Calculated properties

AsS2 [P21], self-trapped hole | r2SCAN+rVV10 (remark: no self-trapped carrier was found) | trapping energy E_trap 0.00 eV
Nd10Au3As8O10 [I4/m], (213) surface, ending in As over 5 O | r2SCAN | E_vac − E_F 3.4 eV
tetragonal perovskite RuSrO3(101) slab [I4/mcm], terminated by a half layer of Ru, with O beneath | r2SCAN | scalar surface stress ½ Tr f (positive if tensile) -1.3 N/m
Ca4Si2O7F2 [P2_1/c], point defect F_O, 4e (0.3, 0.54, 0.84) | DD-RSH-CAM | (+/-) thermodynamic transition level above the valence band edge 6.99 eV | (+/-) thermodynamic transition level below the conduction band edge 1.93 eV
AlMnCrV(110) slab [F-43m], AlMnCrV-terminated, with AlMnCrV beneath | r2SCAN | surface energy γ 2.2 J m⁻²
Co3Si(10-10) slab [P6_3/mmc], CoSi-terminated, with 2 Co beneath | r2SCAN | scalar surface stress ½ Tr f (positive if tensile) 1.8 N/m
NiVP(100) slab [Pnma], V-terminated, with Ni beneath | r2SCAN | perpendicular relaxation of the outermost vanadium atoms away from the slab's central plane -0.32 angstrom
InSbSe [Pm], point defect O_Se, 1a site (0.6, 0, 0.86), most favorable growth conditions for the defect | r2SCAN+rVV10 with HSE06 band edges | ΔE_f(q = 0) with the Fermi energy at the VBM 0.87 eV | ΔE_f(q = -1) with the Fermi energy at the VBM 2.55 eV | ΔE_f(q = -2) with the Fermi energy at the VBM 4.44 eV
NiSr2O4(210) slab [Fd-3m], O-terminated, with Sr2O2 beneath | r2SCAN | E_vac − E_F 4.0 eV
TiGeO4(100) slab [Cmmm], O-terminated, with TiGeO2 beneath | r2SCAN | theoretical E_g,surf 1.71 eV
wurtzite AlSb [P63mc], (10-10) surface, ending in AlSb over AlSb | r2SCAN+rVV10 | perpendicular relaxation of the outermost aluminum atoms away from the slab's central plane -0.61 angstrom | perpendicular relaxation of the outermost antimony atoms away from the slab's central plane 0.26 angstrom
perovskite-type Rh3PrB(111) slab, terminated by a half layer of B, with PrRh3 beneath | r2SCAN | scalar surface stress ½ Tr f (positive if tensile) 1.9 N/m
AlCoY3S7(11-20) slab [P6_3], Y-terminated, with YS beneath | r2SCAN | surface energy γ 0.8 J m⁻²
ZnPdF6 [R-3], Pd vacancy | r2SCAN with HSE06 band edges (remark: further charges may be stable) | number of unpaired electrons in the 0 charge state 4 | number of unpaired electrons in the -3 charge state 1
Ba3TeS2(10-11) slab [P-3m1], terminated by a half layer of Te, with Ba beneath | r2SCAN+rVV10 | perpendicular relaxation of the outermost tellurium atoms away from the slab's central plane 0.30 angstrom
pyrochlore Ru2Ca2O7 | r2SCAN | formation energy -2.0 eV atom⁻¹
TiN, N diffusion via vacancies, path: the easiest | r2SCAN on a learned potential's paths | migration energy barrier 3.67 eV
Mo1.25Ta3.75Si3 [I4/mcm], randomly mixed alloy | r2SCAN | volume per atom 15 Å3/atom
SrRhPdBi2 [P21/m], (010) surface, ending in SrRhPdBi2 over SrRhPdBi2 | r2SCAN+rVV10 | scalar surface stress ½ Tr f (positive if tensile) 1.7 N/m
Y2SiO4S(011) slab [Pbcm], O-terminated, with S beneath, from the bulk band edges | r2SCAN | ionisation energy 4.9 eV
SiSe2 [P21/c], interstitial Se, in the growth that favours it most | r2SCAN+rVV10 with HSE06 band edges | ΔE_f(q = +2) with the Fermi energy at the VBM 0.55 eV | ΔE_f(q = +1) with the Fermi energy at the VBM 0.46 eV | ΔE_f(q = 0) with the Fermi energy at the VBM 0.79 eV | ΔE_f(q = -1) with the Fermi energy at the VBM 3.48 eV | ΔE_f(q = -2) with the Fermi energy at the VBM 6.29 eV
Co3Ni [Pm-3m], (110) surface, ending in half a plane of Co over CoNi | r2SCAN | scalar surface stress ½ Tr f (positive if tensile) 2.2 N/m
AgTlO2(01-12) slab [R-3m], O-terminated, with TlAg beneath | r2SCAN | surface energy γ 0.5 J m⁻²
Ba4NaSb3O12 [Im-3m], point defect La_Ba | HSE06 (remark: further charges may be stable) | (+/0) thermodynamic transition level above the valence band edge 3.58 eV | (+/0) thermodynamic transition level below the conduction band edge 0.00 eV